DFT results

MnPSe3 in R-3, #148 by r2SCAN+rVV10 and PBEsol+U → strongest IR peak position 435 cm-1, maximum IR mode intensity 559 km/mol, infrared intensity sum 1007 km/mol, ωLO,max 451 cm-1
MgNb3O8 in Cm, #8 by PBEsol+U → strongest IR peak position 406 cm-1, maximum IR mode intensity 2000 km/mol, infrared intensity sum 17249 km/mol, ωLO,max 971 cm-1
KMoP2O7 in P21/c by r2SCAN+U and HSE06 → strongest IR peak position 1160 cm-1, maximum IR mode intensity 1286 km/mol, infrared intensity sum 8382 km/mol, ωLO,max 1279 cm-1
Mg3AsN in P4/mbm by DFT-r2SCAN → strongest IR peak position 549 cm-1, maximum IR mode intensity 1684 km/mol, infrared intensity sum 5004 km/mol, ωLO,max 624 cm-1
CsSbS2 in P21/c, #14 by r2SCAN+rVV10 and r2SCAN → strongest IR peak position 166 cm-1, maximum IR mode intensity 273 km/mol, infrared intensity sum 1422 km/mol, ωLO,max 374 cm-1
NiPt(CN)6 in Fm-3m by r2SCAN and HSE06 → strongest IR peak position 463 cm-1, maximum IR mode intensity 429 km/mol, infrared intensity sum 807 km/mol, ωLO,max 2295 cm-1
C2H12F6N2O6P2U2 in P-1, #2 by r2SCAN+rVV10 and HSE06 → strongest IR peak position 1054 cm-1, maximum IR mode intensity 2172 km/mol, infrared intensity sum 16062 km/mol, ωLO,max 3411 cm-1
TlBi2Cl7 in P-1, #2 by r2SCAN+rVV10 and r2SCAN → strongest IR peak position 80 cm-1, maximum IR mode intensity 259 km/mol, infrared intensity sum 2542 km/mol, ωLO,max 284 cm-1
NaNi(SO4)F in C2/c, #15 by r2SCAN+U and HSE06 → strongest IR peak position 1096 cm-1, maximum IR mode intensity 1000 km/mol, infrared intensity sum 3941 km/mol, ωLO,max 1198 cm-1
BaCu2O2 in I41/amd, #141 by DFT-r2SCAN → strongest IR peak position 612 cm-1, maximum IR mode intensity 559 km/mol, infrared intensity sum 1748 km/mol, ωLO,max 638 cm-1
CaVF6 in P-1, #2 by r2SCAN+U and HSE06 → strongest IR peak position 577 cm-1, maximum IR mode intensity 847 km/mol, infrared intensity sum 3415 km/mol, ωLO,max 723 cm-1
Ca3HfSi2O9 in P21/c by DFT-r2SCAN → strongest IR peak position 921 cm-1, maximum IR mode intensity 679 km/mol, infrared intensity sum 11067 km/mol, ωLO,max 1092 cm-1
Na3B3O4(OH)4 in Cc, #9 by DFT-r2SCAN → strongest IR peak position 2892 cm-1, maximum IR mode intensity 1948 km/mol, infrared intensity sum 15467 km/mol, ωLO,max 3456 cm-1
Zn2InGaO5 in P63/mmc, #194 by DFT-r2SCAN → strongest IR peak position 347 cm-1, maximum IR mode intensity 1573 km/mol, infrared intensity sum 5108 km/mol, ωLO,max 636 cm-1
rock-salt NiO by PBEsol+U → strongest IR peak position 384 cm-1, maximum IR mode intensity 1112 km/mol, infrared intensity sum 1112 km/mol, ωLO,max 569 cm-1; vs experiment: zone-centre LO phonon 580 cm⁻¹
AgCuZrS3 in Cmcm by DFT-r2SCAN → strongest IR peak position 135 cm-1, maximum IR mode intensity 1670 km/mol, infrared intensity sum 3734 km/mol, ωLO,max 334 cm-1
Na2ZnCl4 in Pnma, #62 by DFT-r2SCAN → strongest IR peak position 266 cm-1, maximum IR mode intensity 100 km/mol, infrared intensity sum 826 km/mol, ωLO,max 329 cm-1
NiScON in P4/mmm, #123 by r2SCAN and PBEsol+U → strongest IR peak position 410 cm-1, maximum IR mode intensity 2015 km/mol, infrared intensity sum 5140 km/mol, ωLO,max 644 cm-1
beta-GaO(OH) in Pmn21 by DFT-r2SCAN → strongest IR peak position 2801 cm-1, maximum IR mode intensity 2125 km/mol, infrared intensity sum 5019 km/mol, ωLO,max 2968 cm-1
Sn2SeS3 in Cm, #8 by r2SCAN+rVV10 and r2SCAN → strongest IR peak position 201 cm-1, maximum IR mode intensity 881 km/mol, infrared intensity sum 2233 km/mol, ωLO,max 343 cm-1
CuNiV4O12 in C2, #5 by r2SCAN+U and HSE06 → strongest IR peak position 667 cm-1, maximum IR mode intensity 8965 km/mol, infrared intensity sum 20996 km/mol, ωLO,max 1041 cm-1
β-In(IO3)3 by r2SCAN+rVV10 and r2SCAN → strongest IR peak position 704 cm-1, maximum IR mode intensity 2155 km/mol, infrared intensity sum 7864 km/mol, ωLO,max 846 cm-1
HfGeO4 in I41/a by DFT-r2SCAN → strongest IR peak position 692 cm-1, maximum IR mode intensity 1492 km/mol, infrared intensity sum 5052 km/mol, ωLO,max 830 cm-1
La2NiSnO6 in P21/c, #14 by r2SCAN+U and HSE06 → strongest IR peak position 357 cm-1, maximum IR mode intensity 1444 km/mol, infrared intensity sum 7965 km/mol, ωLO,max 642 cm-1
Na2Mn(SO4)2 in C2/c by r2SCAN+U and HSE06 → strongest IR peak position 1066 cm-1, maximum IR mode intensity 1757 km/mol, infrared intensity sum 6863 km/mol, ωLO,max 1221 cm-1
β-YF3 by DFT-r2SCAN → strongest IR peak position 254 cm-1, maximum IR mode intensity 265 km/mol, infrared intensity sum 1283 km/mol, ωLO,max 526 cm-1
MgZrN2 in Pnma, #62 by DFT-r2SCAN → strongest IR peak position 231 cm-1, maximum IR mode intensity 1337 km/mol, infrared intensity sum 6105 km/mol, ωLO,max 769 cm-1
CaFe2O4-type BaLa2O4 by DFT-r2SCAN → strongest IR peak position 194 cm-1, maximum IR mode intensity 1957 km/mol, infrared intensity sum 6266 km/mol, ωLO,max 549 cm-1
SrMnIrO6 in P312, #149 by r2SCAN+U and HSE06 → strongest IR peak position 469 cm-1, maximum IR mode intensity 6472 km/mol, infrared intensity sum 9547 km/mol, ωLO,max 710 cm-1
Sr3TbRhO6 in R-3c, #167 by DFT-r2SCAN → strongest IR peak position 483 cm-1, maximum IR mode intensity 1535 km/mol, infrared intensity sum 6488 km/mol, ωLO,max 595 cm-1
Na3BiO3 in I-43m by DFT-r2SCAN → strongest IR peak position 539 cm-1, maximum IR mode intensity 1204 km/mol, infrared intensity sum 2461 km/mol, ωLO,max 625 cm-1
BaMo2TeO9 in P21, #4 by DFT-r2SCAN → strongest IR peak position 568 cm-1, maximum IR mode intensity 991 km/mol, infrared intensity sum 12062 km/mol, ωLO,max 946 cm-1